Calculated properties

Q: What does RPA, on RPBE's structures give for the (101) facet of Zr₂Si (I4/mcm, tetragonal) (sites: 1)?
A: The RPA adsorption energy of H is -1.03 eV, the RPA adsorption energy of N is -2.50 eV and the E_ads(H) − E_ads(N) (RPA) is 1.47 eV.

Q: What does r2SCAN+U give for A-site-ordered perovskite LaMn₃Cr₄O₁₂?
A: The largest local moment is 3.39 μ_B, the magnetization is 0.00 T and the energy of the lowest non-ferromagnetic order relative to the ferromagnetic state is -2 meV per magnetic atom.

Task: estimate the r2SCAN result for Mg₃Pt₃Zn₂ (P6₃/mcm, hexagonal).
Answer: average energy of a set of vacancies 0.91 eV

Task: estimate the r2SCAN result for Zr₂BeSi (Amm2, orthorhombic).
Answer: rigidity modulus 99 GPa and elastic modulus 240 GPa